With r2SCAN, we obtain for Cd4MnFe4Al6S20 (I-42m) a formation enthalpy of -0.93 eV/atom.

With r2SCAN+rVV10, we obtain for CuTaF8 (P21/m) a formation enthalpy of -2.71 eV/atom.

With r2SCAN+rVV10, we obtain for CuRuO5 (P21/c) a formation enthalpy of -0.65 eV/atom.

Calculations on LiZrPtAl (F-43m) with r2SCAN yield a formation enthalpy of -0.97 eV/atom.